Calculated properties

With HSE06 on r2SCAN geometries, we obtain for a vacancy on the Ga sublattice at the P core of the Lomer edge dislocation in gallium(III) phosphide (GaP) in F-43m (Burgers vector 1/2⟨110⟩, line along ⟨110⟩, glide plane (001), core structure: 5/7 ring, one defect per 15.4 Å of line) (remark: the same calculation in r2SCAN missed its lab check in Si; may be much too strong, as the cell's other dislocations add to the shear; includes the potential of a charged line, which depends on the cell; the crystal between the cell's cores is strongly sheared) a dislocation binding energy with the Fermi level at the middle of the band gap, positive if attractive, defect charge -2 in the bulk and -1 at the dislocation core of 2.48 eV and an Eb to the dislocation (q = -3, Eb > 0 attractive) of 2.22 eV.